First-principles data

Q: What does PET-MAD-S 1.6+D3(BJ) (machine-learned potential) give for a two-dimensional crystal of CaO4Cl2 (Ccce) (2 layers thick)?
A: The cleavage energy is 0.4 J/m2.

Q: What does r2SCAN+D3(BJ)+SOC give for a two-dimensional crystal of TeSe2 (C2) (3 layers thick)?
A: The cleavage energy is 0.4 J/m2.

Q: What does rVV10 give for a two-dimensional crystal of NbPo2H (R3m) (3 layers thick)?
A: The cleavage energy is 0.5 J/m2.

Q: What does LDA give for a sheet of CBiO3 (R-3m) (2 layers)?
A: The cleavage energy is 0.3 J/m2.

Task: estimate the r2SCAN+rVV10 result for a two-dimensional crystal of PtS2 (Pbca) (4 layers thick).
Answer: cleavage energy 0.4 J/m2

Task: estimate the r2SCAN+D3(BJ) result for a two-dimensional crystal of GeP (R-3m) (4 layers thick).
Answer: cleavage energy 0.3 J/m2

Q: What does r2SCAN+D3(BJ) give for a two-dimensional crystal of PtSn4S5Se5 (Cm) (2 layers thick)?
A: The cleavage energy is 0.3 J/m2.

Task: estimate the rVV10 result for a two-dimensional crystal of MoTiSe4 (C2/m) (2 layers thick).
Answer: cleavage energy 0.5 J/m2